Calculated properties

1. ZrS3 [P21/m], In substituting for Zr, 1 in 8: HSE06+D3(BJ) substitution energy 5.71 eV
2. sulvanite-type Cu3VSe4, neutral hydrogen interstitial defect, 32-atom supercell: GGA-PBEsol largest shift of a host atom 0.187 Å
3. K5AuBi2 [R-3m], neutral potassium vacancy (next to 6 Bi and 8 K), 32-atom supercell, elemental reference states: optPBE-vdW (remark: doubtful: it includes the strain energy of another functional's geometry) formation energy 0.91 eV
4. Ta2W4Mo [Cm], neutral tungsten vacancy (site 1 of 4), 28-atom supercell, elemental reference states: HSE (remark: doubtful: it includes the strain energy of another functional's geometry) formation energy 4.81 eV